formula, case, theory, remark, Bader charge of the reacting Al atom at the transition state [e], Bader charge of the reacting Cl atom at the transition state [e]
"hydroxylated α-Al2O3(0001), with 5.1 terminal OH and 5.1 bridging OH per nm²", "etch step *Al + *OH + HCl(g) + H2O(g) → *Al-Cl + H2O(g) + H2O(g) (HCl turning OH into H2O, with H2O as the proton's relay), 1.37 nm² cell", r2SCAN+rVV10, the saddle covers only a later part of the step; charges from the smooth valence density, 2.48, -0.77